DFT results

Within transition-state theory on r2SCAN+rVV10, the reaction O-H* + HfCl4 → O-HfCl3* + HCl at a full inhibitor layer of butanoic acid (bound by nPrCOOH + OH* → C4H7O2* + H2O; 5.0 per nm²) on amorphous HfO2 with 6.7 OH per nm² (1.19 nm² cell, gas at 10 Pa) (remark: not checked against measurements; a lower path may exist; from a constrained structure, not a true saddle; one patch of a glass that a learned potential made; with estimated vibrations) is found to have a log10 of the prefactor of the reaction from the adsorbed state in s⁻¹ at 250 °C of 11.4 and a log10[k(250 °C)/s⁻¹] for the adsorbed precursor state reacting of -16.7.
Within transition-state theory on r2SCAN+rVV10, the reaction [C6H13S]* + HfCl4 → Cl* + [C6H13S]HfCl3 at a full inhibitor layer of hexanethiol (bound by HexSH → C6H13S* + ½ H2; 6.1 per nm²), less one molecule per cell, on bare W(110) (1.48 nm² cell, gas at 10 Pa) (remark: not checked against measurements; from a constrained structure, not a true saddle; the reference layer relaxed to a lower form; the top may be a constrained point on the way into the layer; with estimated vibrations) is found to have a log10 of the prefactor of the reaction from the adsorbed state in s⁻¹ at 250 °C of 11.6.
The reaction [C4H12NSi]* + Ru(tmm)(CO)3 → [C4H12NSi]Ru(tmm)(CO)2* + CO (Ru(tmm)(CO)3 = tricarbonyl(trimethylenemethane)ruthenium) at a full inhibitor layer of bis(dimethylamino)dimethylsilane (bound by SiMe2(NMe2)2 + H* → SiC4H12N* + C2H7N; 2.0 per nm²), less one molecule per cell, on amorphous MoO3 with 4.1 OH/nm² (model of the native oxide on Mo) (1.46 nm² supercell, gas pressure 10 Pa) was studied in transition-state theory on r2SCAN+rVV10 (remark: not checked against measurements; from a constrained structure, not a true saddle; its electronic state is in doubt; one patch of a glass that a learned potential made; with estimated vibrations), where its log10 of the prefactor of the reaction from the adsorbed state in s⁻¹ at 250 °C equals 12.2 and its log10[k(250 °C)/s⁻¹] for the adsorbed precursor state reacting equals -3.3.
Within transition-state theory on r2SCAN+rVV10, the reaction PH2(tBu) → PH2* + tBu* (opening one of the surface's Si-Ge bonds; PH2(tBu) = (tert-butyl)phosphine) on dimerized (100) face of Si0.5Ge0.5 (2×1 reconstruction, every dimer atom singly H-terminated) (1.22 nm² supercell, gas pressure 10 Pa) (remark: this method missed its lab check on sticking probabilities; a lower path may exist; one random arrangement of the alloy; with estimated vibrations) is found to have a log10 of the prefactor of the reaction from the adsorbed state in s⁻¹ at 250 °C of 12.0 and a log10[k(250 °C)/s⁻¹] for the adsorbed precursor state reacting of -7.8.
Within transition-state theory on r2SCAN+rVV10, the reaction F* + Hf(NEtMe)4 → NEtMe* + HfF(NEtMe)3 (Hf(NEtMe)4 = tetrakis(ethylmethylamido)hafnium) on non-crystalline Si3N4 with areal densities of 4.3 F and 4.3 NH per square nanometre (1.16 nm² supercell, gas pressure 10 Pa) (remark: this method missed its lab check on sticking probabilities; crowded by its periodic images; its edge-sharing tetrahedra may be unusually reactive; one patch of a glass that a learned potential made; the slab has a lower form; with estimated vibrations) is found to have a log10 of the prefactor of the reaction from the adsorbed state in s⁻¹ at 250 °C of 12.4 and a log10[k(250 °C)/s⁻¹] for the adsorbed precursor state reacting of 3.0.
Within transition-state theory on r2SCAN+rVV10, the reaction Mo(CO)6 → Mo(CO)5* + CO at a full inhibitor layer of octylphosphonic acid (bound by OctPO3H2 + OH* → PC8H18O3* + H2O; 4.1 per nm²), less one molecule per cell, on amorphous SiO2 surface bearing 4.1 OH groups per nm² (1.45 nm² supercell, gas pressure 10 Pa) (remark: not checked against measurements; an unconfirmed saddle; one patch of a glass that a learned potential made; the reference layer relaxed to a lower form; the slab has a lower form; with estimated vibrations) is found to have a log10 of the prefactor of the reaction from the adsorbed state in s⁻¹ at 250 °C of 12.1 and a log10[k(250 °C)/s⁻¹] for the adsorbed precursor state reacting of -6.4.
Within transition-state theory on r2SCAN+rVV10, the reaction Ru(EtCp)* + H2 → RuH* + EtCpH on Cu2O(100) with 5.6 bridging OH per nm² (a model of copper's native oxide), carrying the product of O-H* + Ru(EtCp)(NC4H4) → O-Ru(EtCp)* + pyrrole (1.43 nm² supercell, gas pressure 10 Pa) (remark: not checked against measurements; a spin crossing wasn't calculated; the precursor's own reaction is doubtful; with estimated vibrations) is found to have a log10 of the prefactor of the reaction from the adsorbed state in s⁻¹ at 250 °C of 11.0 and a log10[k(250 °C)/s⁻¹] for the adsorbed precursor state reacting of 2.1.
The reaction Ru(EtCp)2 → Ru(EtCp)* + EtCp* (Ru(EtCp)2 = bis(ethylcyclopentadienyl)ruthenium) on clean (100) surface of TiC (1.21 nm² supercell, gas pressure 10 Pa) was studied in transition-state theory on r2SCAN+rVV10 (remark: this method missed its lab check on sticking probabilities; a structure isn't fully relaxed; crowded by its periodic images; with estimated vibrations), where its log10 of the prefactor of the reaction from the adsorbed state in s⁻¹ at 250 °C equals 12.7 and its log10[k(250 °C)/s⁻¹] for the adsorbed precursor state reacting equals -8.2.
Within transition-state theory on r2SCAN+rVV10, the reaction O-[C3H9Si]* + WOCl4 → O-WOCl3* + [C3H9Si]Cl at a full inhibitor layer of (dimethylamino)trimethylsilane (bound by SiMe3(NMe2) + H* → SiC3H9* + C2H7N; 2.7 per nm²), less one molecule per cell, on amorphous Al2O3 surface bearing 7.2 OH groups per nm² (1.11 nm² supercell, gas pressure 10 Pa) (remark: not checked against measurements; one patch of a glass that a learned potential made; the slab has a lower form; with estimated vibrations) is found to have a log10 of the prefactor of the reaction from the adsorbed state in s⁻¹ at 400 °C of 13.2 and a log10[k(400 °C)/s⁻¹] for the adsorbed precursor state reacting of 2.3.
The reaction Ru(chd)(CO)2* + H2 → RuH(CO)2(chd·H)* (and then RuC8H10O2 leaves to the gas) on amorphous Ta2O5 with 4.7 OH per nm², carrying the product of Ru(chd)(CO)3 → Ru(chd)(CO)2* + CO (1.27 nm² cell, gas at 10 Pa) was studied in transition-state theory on r2SCAN+rVV10 (remark: not checked against measurements; a higher saddle may lie on the way; a lower path may exist; one patch of a glass that a learned potential made; the precursor's own reaction is doubtful; the saddle may be that of another motion; the slab has a lower form), where its log10 of the prefactor of the reaction from the adsorbed state in s⁻¹ at 250 °C equals 11.5 and its log10[k(250 °C)/s⁻¹] for the adsorbed precursor state reacting equals 3.7.
The reaction O-H* + Ru(EtCp)2 → O-Ru(EtCp)* + EtCpH (Ru(EtCp)2 = bis(ethylcyclopentadienyl)ruthenium) at a full inhibitor layer of pyridine (bound by pyridine → pyridine*; 1.9 per nm²), less one molecule per cell, on amorphous RuO2 film on Ru(0001) bearing 3.8 OH/nm² (model of the native oxide on Ru) (1.57 nm² supercell, gas pressure 10 Pa) was studied in transition-state theory on r2SCAN+rVV10 (remark: not checked against measurements; one patch of a glass that a learned potential made; with estimated vibrations), where its log10 of the prefactor of the reaction from the adsorbed state in s⁻¹ at 250 °C equals 12.6 and its log10[k(250 °C)/s⁻¹] for the adsorbed precursor state reacting equals -4.0.
The reaction [C5H8N]* + Hf(NMe2)4 → NMe2* + [C5H8N]Hf(NMe2)3* (Hf(NMe2)4 = tetrakis(dimethylamido)hafnium) at a full inhibitor layer of pentanenitrile (bound by BuCN → C5H8N* + ½ H2; 2.5 per nm²) on bare ruthenium(0001) (1.57 nm² supercell, gas pressure 10 Pa) was studied in transition-state theory on r2SCAN+rVV10 (remark: not checked against measurements; a structure isn't fully relaxed; from a constrained structure, not a true saddle; with estimated vibrations), where its log10 of the prefactor of the reaction from the adsorbed state in s⁻¹ at 250 °C equals 8.6 and its log10[k(250 °C)/s⁻¹] for the adsorbed precursor state reacting equals -9.6.
The reaction GaCl3 → GaCl2* + Cl* at a full inhibitor layer of butanethiol (bound by BuSH → C4H9S* + ½ H2; 5.6 per nm²), less one molecule per cell, on bare TiN(100) (1.78 nm² cell, gas at 10 Pa) was studied in transition-state theory on r2SCAN+rVV10 (remark: not checked against measurements; from a constrained structure, not a true saddle; other bonds change too; the reference layer relaxed to a lower form; the top may be a constrained point on the way into the layer; with estimated vibrations), where its log10 of the prefactor of the reaction from the adsorbed state in s⁻¹ at 250 °C equals 12.1 and its log10[k(250 °C)/s⁻¹] for the adsorbed precursor state reacting equals 6.1.
The reaction [C6H6N]* + Ru(tmm)(CO)3 → [C6H6N]Ru(tmm)(CO)2* + CO (Ru(tmm)(CO)3 = tricarbonyl(trimethylenemethane)ruthenium) at a full inhibitor layer of aniline (bound by aniline → C6H6N* + ½ H2; 3.0 per nm²) on bare rhodium(111) (0.99 nm² supercell, gas pressure 10 Pa) was studied in transition-state theory on r2SCAN+rVV10 (remark: not checked against measurements; an unconfirmed saddle; r2SCAN+rVV10's magnetism here may be an artefact; with estimated vibrations), where its log10 of the prefactor of the reaction from the adsorbed state in s⁻¹ at 250 °C equals 11.3 and its log10[k(250 °C)/s⁻¹] for the adsorbed precursor state reacting equals -7.6.
The reaction HfCp(NMe2)3 → Hf(C5H5)(NMe2)2* + NMe2* (HfCp(NMe2)3 = (cyclopentadienyl)tris(dimethylamido)hafnium) at a full inhibitor layer of thiophene (bound by thiophene → C4H3S* + ½ H2; 4.7 per nm²), less one molecule per cell, on bare copper(111) (1.48 nm² supercell, gas pressure 10 Pa) was studied in transition-state theory on r2SCAN+rVV10 (remark: not checked against measurements; a surface atom is drawn up, over an unknown barrier; an unconfirmed saddle; the inhibitors move aside, over an unknown barrier; with estimated vibrations), where its log10 of the prefactor of the reaction from the adsorbed state in s⁻¹ at 250 °C equals 9.8 and its log10[k(250 °C)/s⁻¹] for the adsorbed precursor state reacting equals -11.2.
Within transition-state theory on r2SCAN+rVV10, the reaction Ru(C5H5)(CO)2* + H2 → RuH(CO)2* + CpH on amorphous WO3 with 4.1 OH per nm² (a model of tungsten's native oxide), carrying the product of O-H* + RuCpEt(CO)2 → O-Ru(C5H5)(CO)2* + C2H6 (1.46 nm² supercell, gas pressure 10 Pa) (remark: not checked against measurements; a lower path may exist; one patch of a glass that a learned potential made; the precursor's own reaction is doubtful) is found to have a log10 of the prefactor of the reaction from the adsorbed state in s⁻¹ at 250 °C of 13.5 and a log10[k(250 °C)/s⁻¹] for the adsorbed precursor state reacting of -4.9.